Formula  Symmetry  Method  Largest atomic magnetic moment [Bohr magnetons]  Saturation magnetic polarisation Js [T]  Modulus of the electron spin polarization P(EF) [%]  FM stabilisation energy against the most favourable competing order [meV per magnetic atom]
TaVC2  R-3m, No. 166  r2SCAN meta-GGA  0.57  0.00  0.00  -11